At the BEEF-vdW level, the WNi2 (10-10) surface (space group No. 191) (7.0 Å film) shows a WF of 5.07 eV.
According to DFT-PBEsol, the TiCoAl (10-10) surface (space group No. 194) (3.6 Å film) has a WF of 3.12 eV.
At the DFT-HSE06 level, the (100) surface of Au2Ag (space group Pnma) (11.6 Å film) (remark: doubtful: the k-mesh, or the interpolation on it, may be too coarse) shows a WF of 4.54 eV.
According to optB88-vdW, the LaPtPdAl2 (100) surface (space group No. 129) (8.7 Å film) has a WF of 3.96 eV.
According to rVV10, a two-dimensional crystal of Pt4SSe4Te3 (space group No. 6) (2 layers) (remark: doubtful) has a WF of 4.69 eV.
According to DFT-r2SCAN, the CaYTeSe (11-20) surface (space group No. 160) (4.2 Å film) has a WF of 2.66 eV.
According to HISS, a (110) film of PtZnIn (about 11 Å thick, with Ga for the outermost In) (remark: doubtful: the k-mesh, or the interpolation on it, may be too coarse) has a WF of 4.36 eV.
According to SCAN+rVV10, the IrPt2B2 (001) surface (space group No. 12) (10.8 Å film) has a WF of 5.17 eV.
At the DFT-PBEsol level, the V2WMo2 (0001) surface (space group No. 166) (8.9 Å film) shows a WF of 4.10 eV.
At the DFT-HSE06 level, the Au4Ag3Sn2 (110) surface (space group No. 12) (7.7 Å film) shows a WF of 4.51 eV.
According to DFT-r2SCAN, the (100) surface of ScRhPtIn (space group I-4m2) (6.4 Å film) has a WF of 4.00 eV.
At the DFT-r2SCAN level, the CrTaC2 (110) surface (space group No. 123) (6.5 Å film) (remark: doubtful) shows a WF of 4.08 eV.
At the rMS-RPBEl level, the (010) surface of SrPt2SnAs (space group P21/m) (4.5 Å film) shows a WF of 3.32 eV.
At the DFT-HSE06 level, the SrPtAuAl5 (100) surface (space group No. 44) (10.3 Å film) shows a WF of 4.11 eV.
According to DFT-HSE06, the (100) surface of TaNb2Ge2 (space group P4/mbm) (10.2 Å film) has a WF of 4.30 eV.
According to AM05, the LaInAl (11-20) surface (space group No. 187) (11.9 Å film) has a WF of 3.50 eV.
At the HSE12s level, the (100) surface of Ti3CN2 (space group P4/nmm) (4.5 Å film) (remark: doubtful) shows a WF of 3.37 eV.
At the r2SCAN+rVV10 level, the Sc2Ni3Si (10-10) surface (space group No. 194) (8.6 Å film) shows a WF of 3.75 eV.
According to DFT-r2SCAN, the iridium pernitride (010) surface (space group No. 14) (4.9 Å film) has a WF of 5.76 eV.
At the vdW-DF-cx level, the HfIrCuAl (110) surface (space group No. 216) (6.6 Å film) shows a WF of 3.94 eV.
According to DFT-PBEsol, the Ru2Co2NiAl5 (010) surface (space group No. 38) (4.1 Å film) has a WF of 4.69 eV.
At the DFT-HSE06 level, the GdPtSi (110) surface (space group No. 109) (7.2 Å film) shows a WF of 3.84 eV.
According to DFT-PBEsol, the Ni7Si3 (100) surface (space group No. 12) (17.9 Å film) has a WF of 4.79 eV.
At the DFT-r2SCAN level, the PdNi2Ge2 (010) surface (space group No. 6) (12.9 Å film) shows a WF of 4.75 eV.
At the DFT-PBEsol level, the (001) surface of AgCu4 (space group C2/m) (4.1 Å film) shows a WF of 4.42 eV.
According to DFT-r2SCAN, the TaWCN (11-20) surface (space group No. 187) (7.3 Å film) has a WF of 4.65 eV.
According to vdW-DF-C09, the (001) surface of Sc2TaNbGe2 (space group P-4m2) (22.1 Å film) has a WF of 2.25 eV.
According to DFT-HSE06, the Cu7Al6 (10-11) surface (space group No. 166) (8.3 Å film) has a WF of 4.59 eV.
At the r2SCAN+SOC level, the (110) surface of TiTaIr2 (space group P4/mmm) (6.1 Å film) shows a WF of 4.56 eV.
At the DFT (LDA) level, the YbPb (110) surface (space group No. 123) (12.5 Å film) shows a WF of 3.59 eV.
According to BLYP, the Sc4IrCoNi2 (11-20) surface (space group No. 166) (6.6 Å film) has a WF of 3.02 eV.
At the DFT-PBEsol level, the (100) surface of CoSn4 (space group P4/nbm) (12.4 Å film) shows a WF of 4.17 eV.